monoclinic WMoTe₄ (#8), sheet, layer count 1
functional: PBE+D3(BJ)
mean distance to the nearest neighbour: 2.722 Å
height between the outermost atoms: 3.644 Å
lattice constant a: 3.506 Å
lattice constant b: 6.074 Å

rhombohedral PdAu (#166), Hg(Au), 1 in every 16 substituted
functional: DFT-PBE
remark: doubtful: it includes the strain energy of another functional's geometry
substitution energy: -1.2 eV

beta-Si₃N₄ (#176), (0001) surface, d_slab = 5.8 Å
functional: PBEsol+D3(BJ)
remark: doubtful: it includes the strain energy of another functional's geometry
surface energy: 3.1 J/m2
measured: Si3N4 (phase not stated): mean surface energy = 1.8 J/m² (clean powder surface)

Y3NbO7 (Cmcm)
functional: DFT-r2SCAN
remark: doubtful
mean electron effective mass: 1.89 m_e

Cd2ZnSeTe2 (Imm2)
functional: DFT (LDA)
volume: 29 Å³/atom

triclinic Hf₂ZrSi₃N₈ (#1)
functional: PET-OMat-S (machine-learned potential)
bulk modulus: 157 GPa

α-Ti (#194), (112̄0) surface, d_slab = 10.3 Å
functional: WC
calculated band gap: 0.0 eV
measured: bulk Ti (P63/mmc): band gap = 0 eV (a metal, no gap)

delta-AuSn (#194)
functional: PW91
density of states within about 0.2 eV of the Fermi level: 0.315 states/eV per atom
mean Fermi velocity: 11.44 10⁵ m/s